Computed values

bare amorphous Al<sub>2</sub>O<sub>3</sub> surface, HfCl4 adsorbed on a full inhibitor layer of aniline (bound by aniline → C6H6N* + H*; 2.7 per nm²), less one molecule per cell,, 1.11 nm² of surface per supercell by transition-state theory on ωB97M-V//r2SCAN+rVV10 (remark: not checked against measurements; one patch of a glass that a learned potential made; with estimated vibrations) → Arrhenius desorption activation energy of the intact molecule at 250 °C 1.97 eV, log10[k<sub>des</sub>,mol (s⁻¹)] at 150 °C -5.5, log10[k<sub>des</sub>,mol (s⁻¹)] at 250 °C -1.0, log10[k<sub>des</sub>,mol (s⁻¹)] at 350 °C 2.1